First-principles data

WC gives platinum-site gold in InPdPtLa (space group No. 187) (1 in 8) a density of states N(E) averaged over approximately EF ± 0.4 eV of 0.506 states/eV per atom.
MACE-MPA-0 (machine-learned potential) predicts that nitrogen-site carbon (site 3 of 7) in In₃Sc₄N₇ (space group No. 44) (1 in 14) has a substitution energy E_sub of 2.91 eV.
HSE06 predicts that Ir₂Ca₂O₇ (space group No. 141) has a density of states N(E) averaged over approximately EF ± 0.4 eV of 0.422 states/eV per atom.
TM gives calcium-site zirconium in NiRh₄Ca₂B₄ (space group No. 69) (1 in 8) a density of states N(E) averaged over approximately EF ± 0.4 eV of 0.248 states/eV per atom.
PBEsol gives P substituting for S (site 1 of 2) in a sheet of Zr3S5Te (1 in 20) (remark: doubtful) a workfunction of 6.01 eV.
HSE06 predicts that a (0001)-oriented surface of Ni3Sn-type AlLa₃ (space group No. 194) (5.4 Å film) has a density of states N(E) averaged over approximately EF ± 0.2 eV of 1.109 states/eV per atom.
r²SCAN+rVV10 predicts that a neutral tungsten-on-tantalum antisite defect in W₃Ta₂C₅ (space group No. 187) (40-atom cell, from the pure elements) has an energy of formation of 0.07 eV.
MS-PBEl predicts that Cu₂PbCaAs₂F₂ (space group No. 74) has a calculated band gap Eg of 0.00 eV.
r²SCAN+D3(BJ) gives ZrBe₂ (space group No. 191) a density of states N(E) averaged over approximately EF ± 0.2 eV of 0.565 states/eV per atom and an average band velocity magnitude at EF of 4.633 10⁵ m/s.
HSE06 predicts that a (110)-oriented surface of VZr₃HfN₅ (space group No. 107) (9.0 Å film) (remark: not the ground state; doubtful) has a workfunction of 1.88 eV.
r2SCAN gives AuSr₂P (space group No. 160) a G_Hill of 16.82 GPa, a Young's modulus (Voigt–Reuss–Hill average) of 43.10 GPa, an elastic constant C11 of 60.33 GPa, an elastic constant C12 of 23.81 GPa, an elastic constant C13 of 19.17 GPa and an elastic constant C33 of 52.41 GPa.
MGGAC predicts that Sn₄IrPt₃La₂ (space group No. 21) has a density of states N(E) averaged over approximately EF ± 0.4 eV of 0.552 states/eV per atom.